Simulation summary

According to transition-state theory on r2SCAN+rVV10, the reaction Hf(OiPr)4 → C12H27HfO4* + H* (by C-H scission; Hf(OiPr)4 = tetraisopropoxohafnium) at a full inhibitor layer of aniline (bound by aniline → C6H6N* + ½ H2; 5.4 per nm²), less one molecule per cell, on bare Cu(111) surface (cell footprint 1.48 nm², gas pressure set to 10 Pa) (remark: not checked against measurements; with estimated vibrations) has an Arrhenius Ea of the reaction from the adsorbed state at 250 °C of 1.49 eV, a base-10 logarithm of the Arrhenius A factor for reaction from the adsorbed precursor state in s⁻¹ at 250 °C of 11.9, a log10 k_fwd (k_fwd in s⁻¹, adsorbed reactant) at 250 °C of -2.4, a log10 of the rate constant of the reverse reaction in s⁻¹ at 250 °C of 6.1 and a log10 of the reaction probability at 250 °C of -15.0. According to transition-state theory on optB88-vdW//r2SCAN+rVV10, the reaction Ru(tmm)(CO)3 → C7H5O3Ru* + H* (by C-H scission; Ru(tmm)(CO)3 = tricarbonyl(trimethylenemethane)ruthenium) at a full inhibitor layer of acetylacetone (enol) (bound by Hacac → C5H7O2* + ½ H2; 2.5 per nm²), less one molecule per cell, on bare Ru(0001) surface (cell footprint 1.57 nm², gas pressure set to 10 Pa) (remark: not checked against measurements; from a constrained structure, not a true saddle; the rate leaves out the wait in a deeper state, so may be far too fast; the top may be a constrained point on the way into the layer; with estimated vibrations) has an Arrhenius Ea of the reaction from the adsorbed state at 250 °C of 0.28 eV, a log10 k_fwd (k_fwd in s⁻¹, adsorbed reactant) at 250 °C of 10.1, a log10 of the rate constant of the reverse reaction in s⁻¹ at 250 °C of -4.7 and a log10 of the reaction probability at 250 °C of -0.5. At the transition-state theory on optB88-vdW//r2SCAN+rVV10 level, the reaction O-H* + HfCp2Me2 → O-Hf(C5H5)2Me* + CH4 (HfCp2Me2 = bis(cyclopentadienyl)dimethylhafnium) at a full inhibitor layer of (dimethylamino)trimethylsilane (bound by SiMe3(NMe2) + H* → SiC3H9* + C2H7N; 2.8 per nm²) on amorphous SiO2 with 4.1 OH per nm² (1.45 nm² cell, gas at 10 Pa) (remark: not checked against measurements; an upper limit; from a constrained structure, not a true saddle; one patch of a glass that a learned potential made; the slab has a lower form; the true top may be higher; with estimated vibrations) shows an Arrhenius Ea of the reaction from the adsorbed state at 250 °C of 2.49 eV, a log10 k_fwd (k_fwd in s⁻¹, adsorbed reactant) at 250 °C of -12.0 and a log10 of the reaction probability at 250 °C of -23.2. According to transition-state theory on r2SCAN+rVV10, the reaction O-H* + Hf(NMe2)4 → O-Hf(NMe2)3* + HNMe2 (Hf(NMe2)4 = tetrakis(dimethylamido)hafnium) at a full inhibitor layer of bis(dimethylamino)dimethylsilane (bound by SiMe2(NMe2)2 + H* → SiC4H12N* + C2H7N; 1.8 per nm²) on a-Al2O3 with a surface OH coverage of 7.2 per nm² (cell footprint 1.11 nm², gas pressure set to 10 Pa) (remark: not checked against measurements; one patch of a glass that a learned potential made; the slab has a lower form; the top may be a constrained point on the way into the layer; with estimated vibrations) has an Arrhenius Ea of the reaction from the adsorbed state at 250 °C of 0.27 eV, a base-10 logarithm of the Arrhenius A factor for reaction from the adsorbed precursor state in s⁻¹ at 250 °C of 8.2, a log10 k_fwd (k_fwd in s⁻¹, adsorbed reactant) at 250 °C of 5.6, a log10 of the rate constant of the reverse reaction in s⁻¹ at 250 °C of 5.3 and a log10 of the reaction probability at 250 °C of -8.4. According to transition-state theory on HSE06-D3(BJ)//r2SCAN+rVV10, the reaction C4H7O2* + H2 → nPrCOOH + H* at a full inhibitor layer of butanoic acid (bound by nPrCOOH + NH2* → C4H7O2* + NH3; 4.3 per nm²) on amorphous Si3N4 with 4.3×10¹⁴ cm⁻² NH2 and 4.3×10¹⁴ cm⁻² NH (cell footprint 1.16 nm², gas pressure set to 10 Pa) (remark: r2SCAN+rVV10 missed its lab check on layers' densities and losses; its edge-sharing tetrahedra may be unusually reactive; one patch of a glass that a learned potential made; the slab has a lower form) has an Arrhenius Ea of the reaction from the adsorbed state at 250 °C of 1.83 eV, a log10 k_fwd (k_fwd in s⁻¹, adsorbed reactant) at 250 °C of -7.7, a log10 of the rate constant of the reverse reaction in s⁻¹ at 250 °C of -1.5, an Ea for desorption of the gaseous product (Arrhenius, 250 °C) of 0.72 eV, a log10 of the rate coefficient for desorption of the gaseous product in s⁻¹ at 250 °C of 10.7 and a log10 of the reaction probability at 250 °C of -20.3. At the transition-state theory on rev-vdW-DF2//r2SCAN+rVV10 level, the reaction [C6H5N]H* + Hf(NEtMe)4 → [C6H5N]Hf(NEtMe)3* + HNEtMe (Hf(NEtMe)4 = tetrakis(ethylmethylamido)hafnium) at a full inhibitor layer of aniline (bound by aniline + OH* → C6H6N* + H2O; 4.2 per nm²), less one molecule per cell, on a-HfO2 with a surface OH coverage of 6.7 per nm² (cell footprint 1.19 nm², gas pressure set to 10 Pa) (remark: not checked against measurements; crowded by its periodic images; one patch of a glass that a learned potential made; with estimated vibrations) shows an Arrhenius Ea of the reaction from the adsorbed state at 250 °C of 1.00 eV and a log10 k_fwd (k_fwd in s⁻¹, adsorbed reactant) at 250 °C of 3.3. At the transition-state theory on r2SCAN+rVV10 level, the reaction OH* + AcOH → OAc* + H2O (AcOH = acetic acid) on a-Ta2O5 with a surface OH coverage of 4.7 per nm² (cell footprint 1.27 nm², gas pressure set to 10 Pa) (remark: this method missed its lab check on sticking probabilities; an approximate top, which may be no true saddle; one patch of a glass that a learned potential made; the slab has a lower form; with estimated vibrations) shows an Arrhenius Ea of the reaction from the adsorbed state at 250 °C of 0.32 eV, a base-10 logarithm of the Arrhenius A factor for reaction from the adsorbed precursor state in s⁻¹ at 250 °C of 12.4, a log10 k_fwd (k_fwd in s⁻¹, adsorbed reactant) at 250 °C of 9.3, a log10 of the rate constant of the reverse reaction in s⁻¹ at 250 °C of 12.7 and a log10 of the reaction probability at 250 °C of 0.0. According to transition-state theory on HSE06-D3(BJ)//r2SCAN+rVV10, the reaction N-H* + SiMe3(NMe2) → N-SiMe3* + HNMe2 (SiMe3(NMe2) = (dimethylamino)trimethylsilane) on Si(100)-(2×1) with one Si–NH2 and one Si–H per dimer and all Si–NH2 sites along the same edge of the row (cell footprint 1.18 nm², gas pressure set to 10 Pa) (remark: r2SCAN+rVV10 missed its lab check on sticking probabilities) has an Arrhenius Ea of the reaction from the adsorbed state at 250 °C of 1.29 eV, a log10 k_fwd (k_fwd in s⁻¹, adsorbed reactant) at 250 °C of -1.8, a log10 of the rate constant of the reverse reaction in s⁻¹ at 250 °C of -4.1 and a log10 of the reaction probability at 250 °C of -14.3.